{"compound": "AlGeTe₃", "space_group": "P-31m", "method": "r²SCAN+rVV10", "interlayer slip barrier per unit area [meV Å⁻²]": 1.72, "interlayer sliding barrier (at the harder gap if there are two) [meV Å⁻²]": 1.72}
{"compound": "Ge2Te3", "space_group": "P-31m", "method": "r²SCAN+D4", "interlayer slip barrier per unit area [meV Å⁻²]": 1.84}